[DFT-r2SCAN] AuCa (space group Pm-3m): lowest plasma frequency ωp along any direction = 7.09 eV, maximum directional plasma frequency ωp,max = 7.09 eV, RMS Fermi velocity vF,rms = 8.38 10⁵ m/s, electron mean free path–resistivity product λρ_0 = 8.9 10⁻¹⁶ Ω m², minimum ρλ over the transport axes = 8.9 10⁻¹⁶ Ω m², product of bulk resistivity and mean free path along the least favourable axis = 8.9 10⁻¹⁶ Ω m²
[DFT-PBE] RuMoY2B4 (space group Pmn2_1): lowest plasma frequency ωp along any direction = 0.74 eV, maximum directional plasma frequency ωp,max = 0.95 eV, RMS Fermi velocity vF,rms = 1.53 10⁵ m/s, electron mean free path–resistivity product λρ_0 = 118.0 10⁻¹⁶ Ω m², minimum ρλ over the transport axes = 105.1 10⁻¹⁶ Ω m², product of bulk resistivity and mean free path along the least favourable axis = 138.8 10⁻¹⁶ Ω m²